Calculated properties

formula  space group  system  functional  result
WFe2Ni  P4/mmm  point defect Mn_{Fe}, 1/16 substitution  SevenNet-l3i5 (machine-learned potential)  substitution energy E_sub 0.11 eV
HfTi2N2  Immm  (010) surface, 8.2 Å film  r2SCAN+SOC  theoretical E_gap 0.00 eV
Ta2W2Mo  R-3m  (0001) surface, 13.7 Å film  r2SCAN meta-GGA  DOS within ~0.2 eV of E_F 0.789 states/eV per atom
BaTiO3  C2/c  (110) surface, 15.1 Å film  HSE06 hybrid DFT  surface energy per unit area 0.43 J/m2